compound; symmetry; theory; formation energy from the elements [eV atom⁻¹]
RuPtNi₄Si₆; I-42m; DFT (PBEsol); -0.35